Computed values

| Formula | Space group | System | Theory | Calculated minimum vertical band gap [eV] |
|---|---|---|---|---|
| W3MoSe8 | P-6m2 | -2.4% biaxial strain in the (0001) plane | TASK | 1.670 |
| tetragonal Tl₂AsF₅ | I4mm, no. 107 | - | DD-PBE0 | 6.497 |
| CaMgSe2 | P4/mmm | - | WC | 1.360 |
| CoSF | P3m1 | on the lattice of IrSF | r2SCAN+SOC | 1.339 |